Simulation summary

vanadium ditelluride (VTe2) in P-3m1, #164 was studied in r²SCAN+SOC (remark: doubtful: the cells may be in different spin or electronic states, so their differences needn't come from the stated change), where its electronic DOS in a window of about ±0.2 eV centered on the Fermi energy equals 0.750 states/eV per atom and its maximum local spin moment equals 1.665 Bohr magnetons.